| crystal | symmetry | case | method | result |
|---|---|---|---|---|
| tetragonal magnesium selenide | P4₂/mnm, tetragonal | biaxially strained by +0.8% in the (100) plane | r2SCAN+D3(BJ) | volume 26.6 Å³ per atom |
| wolframite-type zinc tungstate | - | +2% strain along [010], no Poisson relaxation | HSE06 | computed band gap 4.50 eV |